Computed values

Within r2SCAN+rVV10, AsCrSe$_{3}$ (#62) is found to have a valence band edge splitting ΔE$_{v}$ between spin channels of 0.25 eV and an opposite-spin CBM relative to the overall CBM of 0.15 eV. Within r2SCAN, the gadolinium tungsten boride GdWB$_{4}$ (#55) is found to have a valence band edge splitting ΔE$_{v}$ between spin channels of 0.30 eV and an opposite-spin CBM relative to the overall CBM of 0.04 eV. Within r2SCAN, CaEu(CN2)Cl2 (Cm) is found to have a valence band edge splitting ΔE$_{v}$ between spin channels of 3.51 eV and an opposite-spin CBM relative to the overall CBM of 0.31 eV. BEu$_{3}$O$_{9}$W (#173) was studied in r2SCAN, where its valence band edge splitting ΔE$_{v}$ between spin channels equals 0.41 eV and its opposite-spin CBM relative to the overall CBM equals 2.73 eV. the gadolinium manganese chromium oxide Gd$_{2}$MnCrO$_{6}$ (#14) was studied in r2SCAN+U, where its valence band edge splitting ΔE$_{v}$ between spin channels equals 1.55 eV and its opposite-spin CBM relative to the overall CBM equals 1.63 eV. Within r2SCAN+rVV10, Pu$_{2}$Se$_{6}$TeTl$_{2}$ (#12) is found to have a valence band edge splitting ΔE$_{v}$ between spin channels of 0.59 eV and an opposite-spin CBM relative to the overall CBM of 0.26 eV. Within r2SCAN+U, the potassium lanthanum plutonium oxide K$_{2}$LaPu$_{3}$O$_{12}$ (#12) is found to have a valence band edge splitting ΔE$_{v}$ between spin channels of 0.57 eV and an opposite-spin CBM relative to the overall CBM of 0.14 eV. Within r2SCAN, K4V(CN)6 (P21/c) is found to have a valence band edge splitting ΔE$_{v}$ between spin channels of 0.01 eV and an opposite-spin CBM relative to the overall CBM of 0.08 eV. VHP2O7 (P21) was studied in r2SCAN+U, where its valence band edge splitting ΔE$_{v}$ between spin channels equals 1.79 eV and its opposite-spin CBM relative to the overall CBM equals 1.27 eV. the sodium protactinium chloride Na$_{2}$PaCl$_{6}$ (#136) was studied in r2SCAN+rVV10, where its valence band edge splitting ΔE$_{v}$ between spin channels equals 2.84 eV and its opposite-spin CBM relative to the overall CBM equals 0.32 eV. Within r2SCAN+U, the sodium magnesium manganese fluoride Na$_{2}$MgMnF$_{6}$ (#14) is found to have a valence band edge splitting ΔE$_{v}$ between spin channels of 3.10 eV and an opposite-spin CBM relative to the overall CBM of 0.46 eV. the cesium potassium uranium fluoride Cs$_{2}$KUF$_{8}$ (#119) was studied in r2SCAN+U, where its valence band edge splitting ΔE$_{v}$ between spin channels equals 2.09 eV and its opposite-spin CBM relative to the overall CBM equals 0.74 eV. the barium aluminum americium oxide Ba$_{2}$AlAmO$_{5}$ (#4) was studied in r2SCAN, where its valence band edge splitting ΔE$_{v}$ between spin channels equals 2.78 eV and its opposite-spin CBM relative to the overall CBM equals 1.32 eV. Within r2SCAN+rVV10, C$_{24}$H$_{32}$N$_{2}$NiO$_{10}$ (#2) is found to have a valence band edge splitting ΔE$_{v}$ between spin channels of 0.17 eV and an opposite-spin CBM relative to the overall CBM of 0.02 eV. Within r2SCAN+U, CuZn(SeO3)2 (P21/c) is found to have a valence band edge splitting ΔE$_{v}$ between spin channels of 0.02 eV and an opposite-spin CBM relative to the overall CBM of 2.55 eV. ClKO$_{3}$Pu (#63) was studied in r2SCAN+U, where its valence band edge splitting ΔE$_{v}$ between spin channels equals 0.04 eV and its opposite-spin CBM relative to the overall CBM equals 0.41 eV. C$_{16}$H$_{18}$CuO$_{10}$ (#2) was studied in r2SCAN+rVV10, where its valence band edge splitting ΔE$_{v}$ between spin channels equals 0.27 eV and its opposite-spin CBM relative to the overall CBM equals 0.35 eV. Within r2SCAN+rVV10, Cs2UNp2S6 (C2/m) is found to have a valence band edge splitting ΔE$_{v}$ between spin channels of 2.20 eV and an opposite-spin CBM relative to the overall CBM of 1.03 eV. Within r2SCAN, the sodium cerium uranium sulfide Na$_{2}$CeUS$_{4}$ (#10) is found to have a valence band edge splitting ΔE$_{v}$ between spin channels of 2.76 eV and an opposite-spin CBM relative to the overall CBM of 0.41 eV. the potassium calcium molybdenum chloride KCaMoCl$_{6}$ (#163) was studied in r2SCAN+U+rVV10, where its valence band edge splitting ΔE$_{v}$ between spin channels equals 0.99 eV and its opposite-spin CBM relative to the overall CBM equals 0.39 eV. the sodium gallium uranium chloride NaGaUCl$_{6}$ (#163) was studied in r2SCAN+U, where its valence band edge splitting ΔE$_{v}$ between spin channels equals 0.39 eV and its opposite-spin CBM relative to the overall CBM equals 0.93 eV. Within r2SCAN+U, the cobalt iron oxide Co$_{3}$FeO$_{8}$ (#9) is found to have a valence band edge splitting ΔE$_{v}$ between spin channels of 0.47 eV and an opposite-spin CBM relative to the overall CBM of 1.14 eV. Y2NiMnO6 (C2/m) was studied in r2SCAN+U, where its valence band edge splitting ΔE$_{v}$ between spin channels equals 0.69 eV and its opposite-spin CBM relative to the overall CBM equals 0.76 eV. Within r2SCAN+rVV10, KO$_{8}$ (#1) is found to have a valence band edge splitting ΔE$_{v}$ between spin channels of 1.10 eV and an opposite-spin CBM relative to the overall CBM of 0.16 eV. the indium titanium bromide In$_{3}$TiBr$_{6}$ (#14) was studied in r2SCAN+U+rVV10, where its valence band edge splitting ΔE$_{v}$ between spin channels equals 0.37 eV and its opposite-spin CBM relative to the overall CBM equals 0.59 eV. CsNiO2 (C2/m) was studied in r2SCAN+U, where its valence band edge splitting ΔE$_{v}$ between spin channels equals 0.02 eV and its opposite-spin CBM relative to the overall CBM equals 0.36 eV. CrO$_{5}$P$_{2}$RbS$_{2}$ (#5) was studied in r2SCAN, where its valence band edge splitting ΔE$_{v}$ between spin channels equals 0.58 eV and its opposite-spin CBM relative to the overall CBM equals 0.83 eV. Within r2SCAN+rVV10, the rubidium yttrium neptunium telluride Rb$_{3}$Y$_{3}$NpTe$_{8}$ (#166) is found to have a valence band edge splitting ΔE$_{v}$ between spin channels of 0.06 eV and an opposite-spin CBM relative to the overall CBM of 1.11 eV. Mn3Cr(PO4)6 (R3) was studied in r2SCAN+U, where its valence band edge splitting ΔE$_{v}$ between spin channels equals 0.04 eV and its opposite-spin CBM relative to the overall CBM equals 1.11 eV. Within r2SCAN+U+rVV10, chromium pentafluoride (#15) is found to have a valence band edge splitting ΔE$_{v}$ between spin channels of 1.15 eV and an opposite-spin CBM relative to the overall CBM of 0.85 eV. the lithium titanium cobalt hydride LiTiCoH$_{6}$ (#216) was studied in r2SCAN, where its valence band edge splitting ΔE$_{v}$ between spin channels equals 2.45 eV and its opposite-spin CBM relative to the overall CBM equals 0.08 eV. Eu(BH4)2 (Pbcn) was studied in r2SCAN, where its valence band edge splitting ΔE$_{v}$ between spin channels equals 4.27 eV and its opposite-spin CBM relative to the overall CBM equals 0.57 eV.